DFT results

one-shot HSE06 on r2SCAN+rVV10 orbitals and geometries gives a free-standing (1̄01) slab of monoclinic (P21/c) HfO₂ with 6 cation layers (pristine surface) (remark: not checked against measurements) a specific surface energy (mean of both faces) of 1.45 J/m^2 and a total energy relative to the bulk m-phase (P21/c) of 522.5 meV per cation.
r2SCAN on r2SCAN+rVV10 geometries gives a free-standing (110) film of 4 cation layers cut from polar orthorhombic (Pca21) Hf0.5Zr0.5O2 (polar axis c, Hf and Zr in alternate planes, bare) (remark: not checked against measurements) a specific surface energy (mean of both faces) of 1.65 J/m^2, a total energy relative to the bulk m-phase (P21/c) of 1000.2 meV per cation, a bulk energy difference ΔE, parent phase minus monoclinic (P21/c) phase of 55.3 meV per cation and an unsigned vacuum potential jump ΔV_vac between opposite faces of 0.00 eV.
one-shot HSE06 on r2SCAN+rVV10 orbitals and geometries predicts that a free-standing (110) slab of monoclinic (P21/c) ZrO₂ with 8 cation layers (exchange of one O for 2 F on both faces, 3 per face per 39 Å² cell) (remark: not checked against measurements) has a specific surface energy (mean of both faces, relative to the crystal and free HF and H2O at 0 K) of -0.75 J/m^2, an energy with respect to the bulk monoclinic (P21/c) phase and isolated HF and H₂O molecules at 0 K of -224.5 meV per cation, a ΔE per O → 2 F exchange vs. the bare slab (HF in, H₂O out, negative if favorable) of -1.699 eV and a ΔIP vs. bare film (bulk VBM reference, mean of both surfaces) of 3.64 eV.